DFT results

Task: estimate the r²SCAN+rVV10 result for ThRb2Br2Cl4 (I4/mmm).
Answer: m_e* 20.00 m₀